Computed values

r²SCAN run on Sr2BiNbO6 in P4mm, No. 99 finished: average atomic basin volume of strontium from Bader analysis = 18.8 Å³, average atomic basin volume of bismuth from Bader analysis = 18.2 Å³, average atomic basin volume of niobium from Bader analysis = 10.0 Å³, average atomic basin volume of oxygen from Bader analysis = 16.2 Å³
r²SCAN run on Dy3Ir3Ga8 in Immm, No. 71 finished: average atomic basin volume of dysprosium from Bader analysis = 16.4 Å³, average atomic basin volume of iridium from Bader analysis = 21.4 Å³, average atomic basin volume of gallium from Bader analysis = 17.0 Å³
r²SCAN run on 3C-SiC in F-43m, No. 216 finished: average atomic basin volume of silicon from Bader analysis = 4.3 Å³, average atomic basin volume of carbon from Bader analysis = 16.4 Å³
r²SCAN run on PtAuZn in Amm2, No. 38 finished: average atomic basin volume of platinum from Bader analysis = 18.0 Å³, average atomic basin volume of gold from Bader analysis = 17.5 Å³, average atomic basin volume of zinc from Bader analysis = 10.7 Å³
r²SCAN run on La2Ir4GeSb3 in P-4m2, No. 115 finished: average atomic basin volume of lanthanum from Bader analysis = 21.4 Å³, average atomic basin volume of iridium from Bader analysis = 23.1 Å³, average atomic basin volume of germanium from Bader analysis = 15.8 Å³, average atomic basin volume of antimony from Bader analysis = 19.7 Å³
r²SCAN+U run on Sr2NiRuO6 in Fm-3m finished: average atomic basin volume of strontium from Bader analysis = 15.7 Å³, average atomic basin volume of nickel from Bader analysis = 7.9 Å³, average atomic basin volume of ruthenium from Bader analysis = 8.9 Å³, average atomic basin volume of oxygen from Bader analysis = 12.0 Å³
r²SCAN run on Fe5Co3 in Im-3m, No. 229 finished: average atomic basin volume of iron from Bader analysis = 11.1 Å³, average atomic basin volume of cobalt from Bader analysis = 11.9 Å³
r²SCAN run on Cu2Au2Bi in P4/mbm, No. 127 finished: average atomic basin volume of copper from Bader analysis = 12.0 Å³, average atomic basin volume of gold from Bader analysis = 20.6 Å³, average atomic basin volume of bismuth from Bader analysis = 21.9 Å³